DFT results

Formula; Symmetry; System; Functional; Remark; Calculated band gap Eg [eV]
Zn2SnTe3; P3m1; under 2 GPa; PBE+D3+SOC; doubtful: the gap is so narrow that the bands may be crossed or inverted; 0.1
In4As3Sb; Fmm2; -; r²SCANh; -; 0.5
ordered ZnTe0.75S0.25; Cc; ordered, space group P1, 42% unlike pairs; PBE+D3(BJ); -; 1.0
ordered Ba0.5Sr0.5Hf0.5Ti0.5O3; Pmm2; -; LDA; -; 2.4